Simulation summary

formula & space group & case & functional & remark & electron effective mass m* [m_e] \\
\hline
WO2 & P63/mmc & - & r²SCAN+rVV10 & - & 0.59 \\
Cs2Te3 & Cmc21 & - & r2SCAN & - & 0.43 \\
TlCu2TaS4 & Ama2 & +1.2% (001) biaxial strain & PBEsol & doubtful & 0.81 \\
ZrHf2O6 & C222 & - & mBJ & - & 1.30 \\
InGa2B2As5 & I-4m2 & - & LAK & - & 0.10 \\
KLiTa2O6 & R3 & - & rev-vdW-DF2 & - & 0.64 \\
ordered GeTe0.5Se0.5 & - & sheet, +2% uniaxial strain along the shortest lattice vector, other dimensions fixed & PBE & doubtful: the k-points may have missed a band edge, or a crossing of bands & 0.29 \\
Pb2ZrTiO6 & P4mm & (100) in-plane biaxial strain of -3%, no out-of-plane cell relaxation & GLLB-SC & doubtful & 0.47 \\
In3PAs2 & C222 & - & r2SCAN & - & 0.03 \\
MgCdZn2S4 & Amm2 & +1.2% (010) biaxial strain & r2SCAN & - & 0.20 \\
LuYAl2O6 & Imm2 & - & r2SCAN & - & 0.80 \\
YAlO3 & Cc & - & PBE & - & 0.50 \\
Na2PtO2 & Immm & +1.2% (001) biaxial strain & LDA & - & 0.87 \\
Pb3ZrTi2O9 & Pm & under +1.5% shear between [100] and [010] & PBEsol & doubtful & 0.96 \\
WSeS & P-6m2 & -2.4% (0001) biaxial strain & GFN1-xTB (tight binding) & - & 0.66 \\
Ba2In2O5 & Ima2 & +1% uniaxial strain along [100] & PBEsol & - & 0.25 \\